crystal & space group & system & functional & softest optical mode frequency at q = 0 (negative if unstable) [1/cm] \\
\hline
1T-platinum disulphide & - & fixed PtSe2 cell & rev-vdW-DF2 & 247.3 \\
ordered In0.5Ga0.5P0.5Sb0.5 & P3m1 & +1.2% (0001) biaxial strain & GGA-PBE & 44.39 \\
Ga7CCl12 & R-3 & - & PET-MAD-S 1.6 (machine-learned potential) & -179.5 \\
V2ScN2Cl & P-6m2 & - & PET-MAD-S 1.6 (machine-learned potential) & 133.8 \\